DFT results

crystal, case, method, remark, result
bare Si(100) in the p(2×2) buckled-dimer reconstruction, "surface Si atom (bonded to 3 Si, and to P of the adsorbate; 0.5 Å below the adsorbate-free surface's top heavy atom) beside intact adsorbed PCl3, adsorption density 0.85 nm⁻²", HSE06 ΔSCF on r2SCAN+rVV10 geometries, "its lab check passed, but had no case like this; at best metastable, as a reacted form is lower", "Si 2p3/2 core-level binding energy (CLBE, from the surface's pre-adsorption vacuum level, aligned to one measured peak) 104.95 eV; EB(Si 2p3/2) − EB(substrate Si 2p3/2) 0.65 eV"
"dried a-SiO2 with strained, exposed Si atoms and 1.4 free OH groups per nm²", "Si atom (bonded to 3 H and N) of intact adsorbed SiH3(NiPr2), adsorption density 0.69 nm⁻²", r2SCAN ΔSCF on r2SCAN+rVV10 geometries, "its lab check passed, but had no case like this; one small patch, and a learned potential made the glass; the surface is metastable, as it has a lower form; at best metastable, as a reacted form is lower", "Si 2p3/2 core-level binding energy (CLBE, from the surface's pre-adsorption vacuum level, aligned to one measured peak) 107.34 eV; EB(Si 2p3/2) − EB(substrate Si 2p3/2) -1.48 eV; Si 2p3/2 BE shift from the substrate line (initial-state part only) -1.11 eV; final-state contribution to the Si 2p3/2 core-level shift relative to the substrate peak -0.37 eV"